DFT results

O adsorbed on Rh(111), 3 O adatoms per cell (5.3 nm⁻²), the most weakly bound one in its preferred site while the rest remain adsorbed; rev-vdW-DF2; vibrational frequency of O in the fixed host (lowest of three modes) 341 cm⁻¹; vibrational frequency of O in the fixed host (middle of three modes) 342 cm⁻¹; vibrational frequency of O in the fixed host (highest of three modes) 504 cm⁻¹
the gas-phase silylation SiH3N(CH3)2 + SiHCl3 → SiH3SiCl3 + HN(CH3)2; r2SCAN-D4 on a saddle from the learned potential OrbMol-v2 (remark: not checked against measurements; DFT didn't confirm this saddle); transition-state electronic energy relative to the separated reactants (singlet path, step 2 of 2) 98.1 kJ/mol
OH-terminated amorphous SiO2 (4.1 OH/nm²), reaction O-H* + SiMe3(OMe) → O-SiMe2(OMe)* + CH4 (first ligand exchange), 1.45 nm² surface cell; transition-state theory on ωB97M-V//r2SCAN+rVV10 with a CCSD(T) cluster correction (remark: r2SCAN+rVV10 missed its lab check on barriers; a higher saddle may lie on the way; one patch of a glass that a learned potential made; the reference surface relaxed to a lower form); log10 of the rate constant of crossing the barrier in s⁻¹ (from the adsorbed state, 100 °C) -15.2; log10 of the rate constant of crossing the barrier in s⁻¹ (from the adsorbed state, 200 °C) -9.5; log10 of the rate constant of crossing the barrier in s⁻¹ (from the adsorbed state, 300 °C) -5.7; log10 of the rate constant of crossing the barrier in s⁻¹ (from the adsorbed state, 400 °C) -3.1
otherwise H-saturated Si(001)(2×1), reaction Ge2H6(g) → GeH3* + GeH3* (dissociative adsorption) at neighbouring atoms of two dimers in one row (bare Ge and bare Ge), 2.36 nm² surface cell; HSE06-D3(BJ)//r2SCAN+rVV10 (remark: not checked against measurements); adsorption energy before reaction (negative if bound) -0.68 eV; reaction energy (from the separated reactants to the product) -2.68 eV